Simulation summary

formula, space group, method, result
SrNi2V2O8, R-3, r²SCAN+U, electron effective mass for density of states calculations 14 m₀; effective density of states in the conduction band at 300 K 1.3e+21 cm^-3; energy separation to the next conduction band of the same spin 0.24 eV; hole effective mass mh* 3.5 m₀; effective hole mass for density of states calculations 9.1 m₀; hole effective density of states (Nv) at 300 K 6.9e+20 cm^-3
BaCF, C2/m, DFT-r2SCAN, electron effective mass for density of states calculations 1.6 m₀; effective density of states in the conduction band at 300 K 5.2e+19 cm^-3; splitting between the lowest and second-lowest conduction bands 1.66 eV; hole effective mass mh* 12 m₀; effective hole mass for density of states calculations 12 m₀; hole effective density of states (Nv) at 300 K 1e+21 cm^-3
Rb5NpS6, C2/m, r²SCAN+rVV10, electron effective mass for density of states calculations 32 m₀; effective density of states in the conduction band at 300 K 4.5e+21 cm^-3; splitting between the lowest and second-lowest conduction bands 0.39 eV; hole effective mass mh* 4.8 m₀; effective hole mass for density of states calculations 6.9 m₀; hole effective density of states (Nv) at 300 K 4.5e+20 cm^-3
bismuth tungsten oxide (Bi2WO6), Aea2, DFT-r2SCAN, electron effective mass for density of states calculations 3.2 m₀; effective density of states in the conduction band at 300 K 1.5e+20 cm^-3; splitting between the lowest and second-lowest conduction bands 0.86 eV; hole effective mass mh* 3.7 m₀; effective hole mass for density of states calculations 4.5 m₀; hole effective density of states (Nv) at 300 K 2.4e+20 cm^-3